Simulation summary

- wurtzite GaN in P63mc, Li on Ga's site next to interstitial Li, charge +1, spin 1, about Cs symmetry, nucleus: Ga with 4 N at 1.91 to 1.98 Å and 1 Li at 2.63 Å, 1.98 Å from the atom with the most spin, mean of 2 alike: DD-PBE0 on HSE06 geometries quadrupole coupling eQVzz/h of ⁶⁹Ga 21.4 MHz, net spin on the atom (in its Voronoi cell) -0.005 electrons